At the HSE06 level, a neutral Ir vacancy (V_Ir) (site 1 of 4) in Ir9ZrSc2 [P4/mmm, No. 123] (24-atom cell, from the pure elements) (remark: doubtful: it includes the strain energy of another functional's geometry) shows a defect formation enthalpy ΔHf of 2.98 eV.
At the PBEsol level, a neutral Se-on-S antisite (site 1 of 6) in Cd4Hg3S6Se [R3m] (42-atom cell, from the pure elements) shows a defect formation enthalpy ΔHf of 0.16 eV.
At the r2SCAN level, the (10-10) surface of LaPt4Zn2Al [R-3m] (3.7 Å film) shows a D(E) averaged from about 0.2 eV below to about 0.2 eV above EF of 0.331 states/eV per atom.
At the HSE06 level, the (100) surface of Cs2SnBr4I2 [I4/mmm] (4.0 Å film) shows an IP of 6.88 eV.
At the PET-OMAD-S (machine-learned potential) level, Ta4W3 [Cm] (remark: without LO-TO splitting) shows a maximum zone-center phonon frequency (no LO-TO splitting) of 192 cm⁻¹.
At the PBEsol+DMFT level, AgCoY2 (110) [P4/mmm, No. 123] (7.1 Å film) shows a largest local d moment surviving at long times in the paramagnet of 0.260 Bohr magnetons, a maximum short-time (τ = 0) d-shell moment of 1.500 Bohr magnetons and a quasiparticle mass enhancement of 1.129.
At the r2SCAN+rVV10 level, NbTaCoSe6 [Cm, No. 8] shows a D(E) averaged from about 0.4 eV below to about 0.4 eV above EF of 0.478 states/eV per atom.
At the PET-OMat-S (machine-learned potential) level, a C-on-P substitution (C_P) in Rh4SiP [R-3m, No. 166] (1 in 4) shows a substitution energy of 4.15 eV.
According to r2SCAN, SnSrRb2Te4 (001) [I-42m, No. 121] (11.9 Å film) has an IP of 5.25 eV.
According to HSE06, Cd2HgSSe2 [P1, No. 1] has a modulus of rigidity (Hill average) of 17.15 GPa, a Young's modulus (Voigt–Reuss–Hill average) of 46.45 GPa, a Voigt-Reuss-Hill Poisson ratio ν_VRH of 0.354, an aggregate compressional wave velocity VP of 3.531 km s⁻¹, a S-wave velocity of the polycrystalline material of 1.677 km s⁻¹ and an elastic Debye temperature θD of 185.1 K.
At the r2SCAN level, Ge substituting for C (site 1 of 2) in Ta4AlC3 [P63/mmc] (16.7% Ge) shows a D(E) averaged from about 0.4 eV below to about 0.4 eV above EF of 0.434 states/eV per atom.
At the HISS level, Pb2K2Ge2O7 (10-10) [P-3, No. 147] (15.0 Å film) shows a CBM depth below vacuum of 1.84 eV.
According to PBEsol, RhNi7V8 [Imm2, No. 44] (remark: doubtful: the cell and its end members may not have kept one structure) has a mixing energy relative to VRh and VNi in the Cmmm structure of 11.26 meV/atom.
According to PET-OMat-S (machine-learned potential), a Mn-on-Co substitution (Mn_Co) in AuPd9Co2 [P4/mmm, No. 123] (1 in 8) has a substitution energy of -1.14 eV.
At the LDA level, AgCuHPS4 [P1, No. 1] shows a calculated band gap of 1.50 eV.
At the LDA+U level, VGeO4 (110) [I41md, No. 109] (4.4 Å film) shows a total magnetic moment per atom of 0.17 μB per atom.